According to vdW-DF3-opt1, Ti$_{4}$GaSn intermetallic (P$\bar{6}$m2) has a volume per atom of 17 A^3/atom. According to DD-RSH-CAM, C22H14N2 (P21/c) has a calculated direct band gap of 3.717 eV. According to PBEsol, the titanium manganese oxide TiMnO$_{3}$ (R3c) (under biaxial strain of -1.6% in the (0001) plane) has a net magnetization of 0.0 μ_B/atom. At the r2SCAN level, ordered Mg$_{0.5}$Zn$_{0.5}$S (Pm) shows a calculated band-gap energy of 3.2 eV. At the HSEsol level, Fe6Co (R-3m) shows a density of states N(E) averaged over approximately E$_{F}$ ± 0.2 eV of 0.436 states/eV per atom, a spin polarization around the Fermi energy of -57.30 % and a maximum atom-resolved spin moment of 3.003 Bohr magnetons. According to HSE06, the indium gallium magnesium oxide InGaMgO$_{4}$ (R3m) has a calculated direct band gap of 3.930 eV. At the LDA level, Ca$_{2}$GeS$_{3}$ (C2/c) shows a harmonic mean of the directional hole effective masses of 0.555 m₀, a Hill-averaged shear modulus G$_{H}$ of 36.80 GPa, a Young's modulus (Voigt–Reuss–Hill average) of 92.62 GPa, a Poisson's ratio (Hill) of 0.259 and an aggregate compressional wave velocity V$_{P}$ of 5.859 km s⁻¹. At the PBEsol level, CuRbGeF$_{6}$ (P312) shows a calculated band-gap energy of 0.5 eV. According to PBEsol, CoPtCu5 (R3m) (-1.2% biaxial strain in the (0001) plane) has a density of states N(E) averaged over approximately E$_{F}$ ± 0.2 eV of 0.506 states/eV per atom, a spin polarization around the Fermi energy of -35.06 %, a maximum atom-resolved spin moment of 1.596 Bohr magnetons, an E(ε) − E(0) of 4.611 meV atom⁻¹ and an average in-plane stress (tensile positive) of -5.285 GPa. At the CAM-B3LYP level, the potassium cadmium chromium bromide KCdCrBr$_{6}$ (P312) shows a calculated band-gap energy of 6.2 eV. At the MACE-MPA-0 (machine-learned potential) level, NaSbSe2 (C2/c) shows an E$_{form}$ of -0.7 eV per atom. At the LDA level, the chromium nitride Cr$_{4}$N (Pm$\bar{3}$m) shows a density of states N(E) averaged over approximately E$_{F}$ ± 0.2 eV of 1.259 states/eV per atom. At the PBEsol level, Co$_{4}$Ni$_{3}$Ga intermetallic (I4/mmm) (lattice parameters set to Pt$_{4}$Ni$_{3}$Ga values) shows a net magnetization of 1.0 μ_B/atom. At the PET-OMat-S (machine-learned potential) level, Ta$_{2}$W$_{4}$Mo intermetallic (R$\bar{3}$m) (-2.4% axial strain in the [0001] direction) shows a volume per atom of 16 A^3/atom. At the MACE-MPA-0 (machine-learned potential) level, Zr2CrAg (P4/mmm) (remark: doubtful: it relaxed to a cell whose proportions differ from the given one's by over 8%) shows a second-order elastic constant C$_{44}$ of 33.34 GPa, a Poisson's ratio (Hill) of 0.336, an aggregate compressional wave velocity V$_{P}$ of 4.239 km s⁻¹, a transverse elastic wave velocity in the polycrystal of 2.106 km s⁻¹ and a Debye temperature derived from elastic moduli of 264.5 K. According to DD-r2SCANH, CB$_{4}$Cl$_{6}$O (R3m) (pressure: 1 GPa) has a calculated direct band gap of 7.290 eV. According to WC, TiMoCN (R3m) has a density of states N(E) averaged over approximately E$_{F}$ ± 0.2 eV of 0.391 states/eV per atom and an average electron speed at the Fermi level of 5.266 10⁵ m/s. According to PBEsol, Sn3Ge2Si3 (P3m1) (at 3 GPa) has a volume per atom of 25 A^3/atom. At the SOGGA level, the vanadium tungsten oxide VWO$_{2}$ (R$\bar{3}$m) shows a density of states N(E) averaged over approximately E$_{F}$ ± 0.2 eV of 0.605 states/eV per atom and an average electron speed at the Fermi level of 3.510 10⁵ m/s. At the HSE06 level, TiSn3O8 (Immm) shows a volume per atom of 12 A^3/atom. According to PET-MAD-S 1.6+D3(BJ) (machine-learned potential), Fr$_{3}$HI$_{2}$ (P$\bar{3}$m1) has a lowest optical-branch frequency at the BZ center (negative for an imaginary mode) of -137.0 cm-1. According to PBEsol, Fe$_{2}$CoPd intermetallic (Cmmm) (+1.5% equibiaxial strain in (001), other strain components zero) has a density of states N(E) averaged over approximately E$_{F}$ ± 0.2 eV of 0.742 states/eV per atom, a spin polarization around the Fermi energy of -59.41 %, a maximum atom-resolved spin moment of 2.840 Bohr magnetons, an E(ε) − E(0) of 7.126 meV atom⁻¹ and an average in-plane stress (tensile positive) of 6.343 GPa. According to MACE-MPA-0 (machine-learned potential), ZrSn$_{2}$ intermetallic (P6$_{4}$22) has a lowest optical-branch frequency at the BZ center (negative for an imaginary mode) of 67.16 cm-1. According to HISS, the iron indium nitride Fe$_{7}$InN$_{2}$ (Fm$\bar{3}$m) (+1.5% equibiaxial strain in (001), other strain components zero) (remark: doubtful) has a net magnetization of 1.8 μ_B/atom. At the WC level, RhNi$_{3}$Cu$_{4}$ intermetallic (I4/mmm) (pressure: 20 GPa) shows a density of states N(E) averaged over approximately E$_{F}$ ± 0.2 eV of 1.420 states/eV per atom, a spin polarization around the Fermi energy of -29.06 % and a maximum atom-resolved spin moment of 0.318 Bohr magnetons. At the PBEsol+U level, the barium aluminum vanadium oxide BaAl$_{2}$V$_{2}$O$_{8}$ (P$\bar{3}$) shows a maximum atom-resolved spin moment of 1.101 Bohr magnetons. According to PBEsol, the silver titanium gallium oxide Ag$_{2}$TiGaO$_{4}$ (C2/m) has an average nearest-neighbor distance at the 6-coordinate Ti site of 2.022 Å. According to PBEsol, Co$_{2}$CuIn$_{2}$ intermetallic (I4/mmm) (-1.2% axial strain in the [100] direction) has a lattice constant c of 16.49 Å, a density ρ of 9.363 g/cm^3, an average nearest-neighbor distance of 2.607 Å, a smallest first-neighbour distance of cobalt of 2.423 Å, a maximum distance from Co to its first-shell neighbors of 3.001 Å and a mean transverse normal strain of 0.555 %. At the r2SCAN level, the lead zinc telluride PbZn$_{4}$Te$_{5}$ (R$\bar{3}$m) (pressure: 4 GPa) shows a density of states N(E) averaged over approximately E$_{F}$ ± 0.2 eV of 0.218 states/eV per atom. According to LDA, the hafnium gallium selenide Hf$_{4}$GaSe$_{8}$ (F$\bar{4}$3m) (lattice parameters set to Hf$_{4}$GaS$_{8}$ values) has a density of states N(E) averaged over approximately E$_{F}$ ± 0.4 eV of 0.372 states/eV per atom. According to r2SCAN-L, the lithium iron nitride LiFeN (Pmn2$_{1}$) has a calculated band-gap energy of 0.0 eV. According to PBEsol, FeNi5 (Cmmm) (+3% uniaxial strain along [001]) has a cell length a of 3.443 Å, a b-axis length of 10.28 Å, a lattice constant c of 3.594 Å, a density ρ of 9.117 g/cm^3, an average nearest-neighbor distance of 2.420 Å and a smallest first-neighbour distance of iron of 2.415 Å.